DFT results

Crystal	Symmetry	Case	Theory	Remark	E<sub>form</sub> [eV]
CoNiSi4	Pmmn	neutral Si-on-Ni antisite, 24-atom cell, from the pure elements	SevenNet-0 (machine-learned potential)	-	2.30
Si3H	-	neutral Si vacancy (site 2 of 3) in a sheet, 32-atom cell, H-rich	PBEsol	doubtful	2.80
NbS<sub>3</sub>SeW	P3m1, trigonal	neutral W<sub>Se</sub> center, 24-site supercell, all Δμ = 0 relative to the elemental phases	rev-vdW-DF2	-	4.55
S<sub>2</sub>SeTeV<sub>2</sub>	P3m1, trigonal	neutral v<sub>S</sub> center (site 3 of 4), 36-site supercell, all Δμ = 0 relative to the elemental phases	PBE+D3(BJ)	-	1.92